First-principles data

| compound | space group | case | method | remark | result | observed |
|---|---|---|---|---|---|---|
| Sc2Te3 | R-3m | - | DD-RSH-CAM with spin-orbit coupling | - | computed band-gap energy 0.87 eV | - |
| NdCu3Ni4O12 | Immm, No. 71 | - | r²SCAN | - | mean atomic volume 10.0 Å3/atom | - |
| CsAuTe | Pmma, No. 51 | - | HSEsol | - | formation enthalpy -0.76 eV per atom | - |
| Ti36SnSi17N18 | P-6m2 | - | PBEsol | - | formation enthalpy -1.35 eV per atom | - |
| LiCaGaAsS | R-3m | neutral S vacancy | r²SCAN | - | vacancy-induced Δμ_tot 0.00 μB | - |
| YGa3 | P63/mmc | - | r²SCAN | - | weighted surface energy γ̄ (Wulff shape) 1.04 J/m2; area fraction of the dominant facet family in the Wulff shape 38 %; particle flatness (Wulff model) 1; crystal elongation from the Wulff construction 1.08; Wulff shape sphericity Ψ 0.96; 5 nm particle formation energy -0.424 eV per atom | - |
| SnTeO4F2 | P-42_1m, No. 113 | - | r2SCAN+rVV10 | - | mean atomic volume 12.3 Å3/atom | - |
| TiTaN2 (11-20) surface | P-6m2, No. 187 | - | r²SCAN | - | vacuum work function 4.25 eV | - |
| TaBe | Fd-3m, No. 227 | - | r²SCAN | - | mean atomic volume 13.1 Å3/atom | - |
| CuScTi11O24 | P21/m | - | r2SCAN+U | - | mean atomic volume 11.5 Å3/atom | - |
| double perovskite Sr2NdTaO6 | - | - | HSE06 | 4f levels left out | computed band-gap energy 5.29 eV | - |
| BiScO3 (bismuth scandate) | R-3, No. 148 | - | r²SCAN | - | shear modulus G 28 GPa; Young's modulus 67 GPa | - |
| InCl (indium(I) chloride) | I-42m, No. 121 | ion: Cl, by: vacancy, directions: 3 | r2SCAN+rVV10 (on a learned potential's structures, which DFT didn't relax again where its forces were small, with any size correction from that potential's own relaxations) | - | migration barrier E_m for 3D Cl diffusion by the vacancy mechanism 0.19 eV | - |
| LiPaO3 | R-3c, No. 167 | - | r²SCAN | - | self-trapping energy E_ST of a hole 0.35 eV; position of the hole polaron level relative to the valence band edge 1.33 eV | - |
| two-layer pseudowollastonite (calcium metasilicate) | C2/c, No. 15 | - | r²SCAN | - | mass per unit volume 2.92 g cm⁻³; decomposition energy ΔE_d (compound minus competing phases) 17 meV atom⁻¹; E_coh 6.31 eV per atom | density = 2.905 g/cm³ (α, pseudowollastonite) |
| Na3SbO (012) surface | P1, No. 1 | - | r²SCAN | - | surface energy 0.32 J/m2 | - |
| Sn3BN3 | P6_3/m, No. 176 | - | r²SCAN | - | formation enthalpy -0.19 eV per atom | - |
| Sc3ON2 | Immm, No. 71 | - | r2SCAN, for its lowest face | - | specific surface energy 1.39 J/m2; workfunction ϕ 1.50 eV | - |
| LaZn3As3 | P-3m1 | - | r²SCAN | - | mass per unit volume 5.93 g cm⁻³; decomposition energy ΔE_d (compound minus competing phases) 40 meV atom⁻¹; E_coh 3.11 eV per atom; Fermi-level density of states 0.17 per eV per atom | - |
| Sr4Nd4Ga3AlO16 | P1 | - | r2SCAN, over all directions | - | electron band mass 0.65 mₑ | - |
| CaV17B36 (0001) surface | P6/mmm, No. 191 | - | r²SCAN | - | surface energy 2.19 J/m2 | - |
| PbS (lead sulfide) | Cmcm, No. 63 | (010)-oriented surface | HSE06, as a correction to r2SCAN+rVV10 | - | HSE06 depth of the valence band maximum below the vacuum level 4.45 eV; electron affinity χ of the lowest-energy surface calculated with HSE06 2.93 eV | PbS (Fm-3m): ionisation energy = 5 eV (photoemission threshold), electron affinity = 4.6 eV (300 K) |
| LiTa5Os4 | C2/m, No. 12 | - | r²SCAN | - | bulk elastic modulus 253 GPa | - |
| Cs3Tb2Te2BrCl4 (010) surface | Pmmn, No. 59 | against: Si | r2SCAN+rVV10 | 4f levels left out | depth of the valence band maximum below the vacuum level in semilocal DFT 4.82 eV; electron affinity at the semilocal level 2.63 eV | - |